When MgSiN2 (Pna21) is measured, the density is 3.12 g/cm³ (X-ray density, X-ray powder diffraction). We ran r²SCAN+rVV10 on chalcopyrite MgSiN2 [I-42d] and found that its density ρ is 3.17 g/cc, its formation energy with respect to competing phases is 33 meV atom⁻¹ and its crystal binding energy relative to isolated atoms is 5.45 eV/atom.
We ran r²SCAN+rVV10 on SnTeO$_{4}$ [C2/c] and found that its density ρ is 7.06 g/cc, its formation energy with respect to competing phases is 134 meV atom⁻¹ and its crystal binding energy relative to isolated atoms is 4.31 eV/atom.
When SnGaSr$_{2}$N$_{3}$ [Pnma] is calculated with DFT-r2SCAN, the density ρ is 5.81 g/cc and the crystal binding energy relative to isolated atoms is 4.06 eV/atom.
When Ti3RuGa2Ge3 [Amm2] is calculated with DFT-r2SCAN, the density ρ is 7.04 g/cc, the formation energy with respect to competing phases is 202 meV atom⁻¹, the crystal binding energy relative to isolated atoms is 4.57 eV/atom and the DOS at the Fermi level is 0.56 per eV per atom.
When BeZnTe$_{2}$ [Pca2$_{1}$] is calculated with r²SCAN+rVV10, the density ρ is 5.46 g/cc, the formation energy with respect to competing phases is 8 meV atom⁻¹ and the crystal binding energy relative to isolated atoms is 3.13 eV/atom.
We ran DFT-r2SCAN on MoBaS$_{3}$ [Pnma] and found that its density ρ is 4.67 g/cc, its formation energy with respect to competing phases is 130 meV atom⁻¹, its crystal binding energy relative to isolated atoms is 4.73 eV/atom and its DOS at the Fermi level is 0.45 per eV per atom.
We ran DFT-HSE06 on KBa$_{2}$Be$_{2}$BC$_{6}$O$_{18}$ [C2] and found that its density ρ is 3.05 g/cc and its formation energy with respect to competing phases is 24 meV atom⁻¹.
When FeBSe3 [C2/m] is calculated with r²SCAN+rVV10, the density ρ is 4.54 g/cc, the formation energy with respect to competing phases is 140 meV atom⁻¹, the crystal binding energy relative to isolated atoms is 4.03 eV/atom and the DOS at the Fermi level is 0.14 per eV per atom.